According to PET-MAD-S 1.6 (machine-learned potential), 4H-germanium (#194) (+3% [0001] uniaxial strain) has an energy relative to the unstrained cell of 7.633 meV/atom and a uniaxial stress, positive in tension of 3.490 GPa.
At the r²SCAN-L level, TaPb2 (#70) (remark: doubtful: it includes the strain energy of another functional's geometry) shows a formation energy of 0.31 eV/atom.
At the SevenNet-0 (machine-learned potential) level, CuBiTe2 (#122) shows a lowest optical phonon at the zone centre (negative if imaginary) of 19.24 cm⁻¹.
At the r²SCAN level, CoPt7 (Fm-3m) (-1% biaxial strain in the (001) plane) shows a volume of 14.8 Å³/atom.
At the MACE-MPA-0 (machine-learned potential) level, Mg3Sn3Se2Te4 (C2/m) (+2% uniaxial strain along [001]) shows an energy relative to the unstrained cell of 1.503 meV/atom and a uniaxial stress, positive in tension of 0.838 GPa.
At the r²SCAN level, CrPt4 (P-1) (-2.4% biaxial strain in the (100) plane) shows a density of states within about 0.4 eV of the Fermi level of 1.087 states/eV per atom and a largest spin moment on one atom of 3.014 μB.
At the SevenNet-0 (machine-learned potential) level, a sheet of B2NP (on the lattice of B2NAs) (remark: without LO-TO splitting) shows a highest zone-center phonon of 1082 cm-1.
At the HSE06 level, Ba2Bi2O5 (#46) ((001) biaxial strain, ε = -4.5%) shows a volume of 18.7 Å³/atom.
According to PBEsol+U, TbCuC2 (Amm2) has a magnetic moment of 1.52 μB/atom.
At the r²SCAN level, Sr2Nb2O7 (strontium pyroniobate) (#36) ((001) biaxial strain, ε = -1.5%) shows an electron effective mass of 1.24 m_e.
According to LDA, Mg4Rh2IrAu (#166) has a density of states within about 0.2 eV of the Fermi level of 0.384 states/eV per atom.
At the GGA-PBEsol level, RhCo2Pt2Al5 (#123) shows an elastic Debye temperature of 375.4 K.
At the r²SCAN level, TaMoRu2Ni2Si6 (Cm) (+3% uniaxial strain along [001]) shows a lattice constant a of 13.57 Å, a lattice constant b of 3.846 Å, a lattice constant c of 6.993 Å, a density of 7.085 g/cm³, a mean distance to the nearest neighbour of 2.415 Å and a shortest distance from Ru to its first shell of neighbours of 2.426 Å.
According to r²SCAN, TaNbCo4 (#186) has a density of states within about 0.4 eV of the Fermi level of 1.177 states/eV per atom, a spin polarisation near the Fermi level of -16.95 % and a largest spin moment on one atom of 1.741 μB.
At the SevenNet-l3i5 (machine-learned potential) level, Fe3Pt2Co3 (P-4m2) shows a formation energy of -0.15 eV/atom.
According to GGA-PBEsol, Y3ZrRh4 (#123) ((001) biaxial strain, ε = +1%) (remark: doubtful: the k-mesh, or the interpolation on it, may be too coarse) has a density of states within about 0.2 eV of the Fermi level of 0.574 states/eV per atom.